| formula | functional | energy from the start [eV] |
|---|---|---|
| HfO2: the (−111) surface of monoclinic HfO2 with 5 F and 1 H added, and 2 O removed, structure e161f4 | PBEsol | -1.15 |
| GaN: the GaN(10−10) surface with 1 Mg and 1 O added, structure 279c98 | PBEsol | 0.54 |
| Si: the Si(001) surface with 1 C and 2 H added, and 2 Si removed, structure 9b166e | r²SCAN | -0.74 |
| TiN: the TiN(001) surface with 2 Al added and 1 N removed, structure eafd1e | PBEsol | 0.56 |
| SiO2: α-quartz with 1 Ge and 3 O added, and 1 Si removed, structure f059d4 | PBEsol | -2.35 |
| MoS2: monolayer MoS2 with 2 C and 1 O added, and 2 S removed, structure da9a54 | PBEsol | 0.59 |
| Cu: the Cu(100) surface with 1 Cu, 1 O and 1 H added, structure 0b3895 | PBEsol | -1.05 |
| MgO: MgO with 1 C, 1 O and 3 H added, and 1 Mg removed, in charge state +1, structure 702e6a | r²SCAN | -0.21 |
| Al2O3: the α-Al2O3(0001) surface with 2 Cl and 2 H added, and 1 O removed, structure a94b56 | PBEsol | -0.08 |
| SiC: 4H-SiC with 2 Cl and 1 H added, in charge state +2, structure ec2c7b | PBEsol | -1.16 |
| Ru: the Ru(0001) surface with 4 Cl added, structure c27e5b | r²SCAN | -2.97 |
| C: diamond with 1 N, 2 Si and 1 H added, and 4 C removed, in charge state −1, structure 8fb213 | PBEsol | -0.11 |
| InP: InP with 1 Si and 2 H added, and 2 In removed, structure c06120 | r²SCAN | -0.28 |